Simulation summary

compound	space group	functional	remark	result
ZnMnSi	P4/nmm	DFT (LDA)	not the ground state; doubtful: it includes the strain energy of another functional's geometry	heat of formation -0.1 eV atom⁻¹
AlW2Mo3	P4/mmm	PET-OMat-S (machine-learned potential)	-	lowest zone-center optical phonon frequency (negative if imaginary) 84.23 cm^-1
ordered InP0.875As0.125	F-43m	PET-MAD-S 1.6+D3(BJ) (machine-learned potential)	-	lowest zone-center optical phonon frequency (negative if imaginary) 48.66 cm^-1; lattice thermal conductivity (κ_xx + κ_yy + κ_zz)/3 at 300 K 39.00 W/mK; orientation-averaged phonon thermal conductivity at 300 K for isotopically pure material 39.15 W/mK
AlAuZr	P63/mmc	HSEsol	without LO-TO splitting	top zone-centre optical mode 344 cm^-1
ordered In0.5Al1.5BP3	P3m1	PET-OMat-S (machine-learned potential)	-	average volume per atom 18 Å³/atom
Au3PdTi2	P4mm	hybrid DFT (HSE06)	-	average volume per atom 16 Å³/atom
AlCo2V	Fm-3m	AM05	-	average volume per atom 11 Å³/atom
Co2VNbTi8	I4/mmm	PET-OMat-S (machine-learned potential)	doubtful: it relaxed to a cell whose proportions differ from the given one's by over 8%	transverse wave speed c_T in a polycrystalline solid 1.878 km s⁻¹; Θ_D (elastic) 254.4 K
CdZn2Fe9	Cmmm	PET-OMat-S (machine-learned potential)	-	heat of formation 0.1 eV atom⁻¹
BiCsS2	R3m	DFT (r2SCAN)	-	average volume per atom 31 Å³/atom
Rh2Cl2IBr3	P1	DFT (LDA)	doubtful: it includes the strain energy of another functional's geometry	heat of formation -0.8 eV atom⁻¹
CaZnGa6	P4/mmm	DFT-PBEsol	-	average DOS within approximately ±0.2 eV of the Fermi level 0.329 states/eV per atom